Calculated properties

[PBE] Ba₂Sb₃ (Fmmm): computed E_g = 0.0 eV
[r2SCAN] MoReB (Ima2): shear modulus = 178 GPa, modulus of elasticity in tension = 457 GPa
[r2SCAN+rVV10] rubidium niobate (P4/mbm): shear modulus = 63 GPa, modulus of elasticity in tension = 159 GPa
[PBEsol+DMFT at 300 K with a fixed double counting] TiMn₂ (R-3m), double counting: fixed, kelvin: 300: proportion of states on the magnetic ions at the poorer edge of the DMFT band gap, defined as 0 if the gap is absent or set by a broad band = 0.0 %
[r2SCAN+U] K₁₄Co₈O₂₃ (Cm): computed E_g = 1.2 eV
[r2SCAN] Pt6BeB (Fm-3m), no spin: computed E_g = 0.0 eV
[r2SCAN+U] CoSiF6 (C2/m): largest site-resolved magnetic moment = 2.67 μB, J_s = 0.00 T, magnetic energy difference ΔE = E_other − E_FM (lowest-energy other order) = -1 meV per magnetic atom
[HSE06] Ba₂EuWO₆ (Fm-3m): computed minimum direct band gap = 0.46 eV